DFT results

crystal	space group	case	functional	result
InNb4C2P	P-6m2	S replacing P, 1 in 4	r2SCAN	lattice constant a 3.251 Å; lattice constant c 12.94 Å; mean distance from the doped site to its 6 nearest neighbours 2.568 Å; change in volume per atom 0.024 %
Mo8WTa3	P1	vanadium replacing Mo (site 1 of 8), 1 in 16	r2SCAN	lattice constant a 5.283 Å; lattice constant b 6.364 Å; lattice constant c 6.919 Å; mean distance from the doped site to its 8 nearest neighbours 2.744 Å; change in volume per atom -0.583 %